formula; symmetry; system; method; remark; result; observed
AgYAl4; Immm; on the lattice of MgYAl4; r2SCAN+rVV10; -; DOS within ~0.2 eV of E_F 0.407 states/eV per atom; -
Lu1 Ru3 Ta2; P4/mmm; -; DFT-PBEsol; -; "lowest Γ-point phonon frequency excluding acoustic modes (imaginary reported as negative) 75.24 cm^-1; phonon-limited basal-plane resistivity at 300 K 51.39 uOhm cm; phonon-induced electrical resistivity in the c direction at 300 K 72.64 uOhm cm; e-ph coupling constant 0.778; electron MFP at 300 K 3.768 nm"; -
Al2 In1 N6 Sc3; Pmmm; -; PET-MAD-S 1.6 (machine-learned potential); -; lowest Γ-point phonon frequency excluding acoustic modes (imaginary reported as negative) -48.40 cm^-1; -
Bi1 In4 N1 P2; Pmm2; -; DFT-PBEsol; doubtful: differences from other cells or methods may come from unequal k-meshes, smearings or other settings; lowest Γ-point phonon frequency excluding acoustic modes (imaginary reported as negative) 24.06 cm^-1; -
L12 TiPd3; -; +3% [111] uniaxial strain, lateral dimensions fixed; CHGNet 0.3.0 (machine-learned potential); -; lowest Γ-point phonon frequency excluding acoustic modes (imaginary reported as negative) 42.79 cm^-1; -
In2GaAlAs4; Cm; -; DFT-r2SCAN; -; volume 25.5 Å³ per atom; -
Pd2Ni4AgAuSn4; Immm; -; DFT-HSE06; -; heat of formation -0.20 eV atom⁻¹; -
rock-salt TiC; -; -0.75% uniaxial deformation along [001]; DFT-PBEsol; -; resistivity ρ at 300 K 12.2 uOhm cm; unstrained TiC (Fm-3m): resistivity = 58.8 μΩ cm (298 K)
Ga2 Li2 Se1 Te3; C2; -; r2SCAN+D3(BJ)+SOC; doubtful; average electron effective mass 0.52 m₀; -
As2 Cu2 Pb1 Sr1; P-3m1; with the lattice vectors of SrBaCu2As2; r2SCAN+SOC; -; DOS within ~0.2 eV of E_F 0.231 states/eV per atom; -
ordered PbSe0.8Te0.2; I4/mmm; -; DFT-PBEsol; without LO-TO splitting; top zone-centre optical mode 138 cm^-1; -
Cl1 F2 Rb1; R-3m; with the lattice vectors of CsClF2; r2SCAN+D4; -; static k value 7.4; -
In1 N4 Sc2 Y1; R-3m; -; DFT-PBEsol; -; static k value 52.2; -
ZnO; R3m; -; PBEsol on HSE06 bands + spin-orbit coupling; -; "orientation-averaged electron mobility at 300 K 366.3 cm2/V·s; basal-plane electron mobility at 300 K 372.0 cm2/V·s; mobility of electrons parallel to the c axis at T = 300 K 354.8 cm2/V·s"; "ZnO (P63mc): electron mobility = 167 cm²/(V s) (along c); ZnO (hexagonal, P63mc): electron mobility = 150 cm²/(V s) (single crystal, 9.3e+16 carriers per cm³, in the basal plane, Hall mobility, hydrothermal, n-type); ZnO (zincite, P63mc): electron mobility = 200 cm²/(V s) (lattice mobility)"
ordered Ba0.5Sr0.5Mg2; Imm2; -; PET-OMat-S (machine-learned potential); without LO-TO splitting; top zone-centre optical mode 198 cm^-1; -
Hf3NbCN3; Amm2; -; MACE-MPA-0 (machine-learned potential); -; "polycrystalline shear modulus in the Voigt-Reuss-Hill approximation 147.7 GPa; VRH Young's modulus 375.9 GPa; ν_VRH 0.273; longitudinal sound velocity v_l (polycrystalline) 6.224 km s⁻¹; polycrystalline transverse sound velocity 3.479 km s⁻¹; θ_D from the mean sound velocity 509.2 K"; -